First-principles data

Calculations on NiCoPd2 (No. 225) (pressure: 6 GPa) with DFT-PBE yield a computed energy gap of 0.00 eV.